{"compound": "Ru(0001), with a quarter layer of O in hcp hollows (2×2)", "system": "surface Ru atom (bonded to H, O and 9 Ru, and to Si of the adsorbate; 1.0 Å below the adsorbate-free surface's top heavy atom; one of 2 alike) beside reacted SiH3(NMe2) (split into C2H7NSi (on Ru) and 2 × H (on Ru)), coverage 0.99 per nm²", "method": "r²SCAN on r²SCAN+rVV10 geometries", "remark": "other products may be lower", "Bader charge of Ru (ground state) [e]": 0.04, "Bader charge of Ru (with the core hole, counting its charge) [e]": -0.25}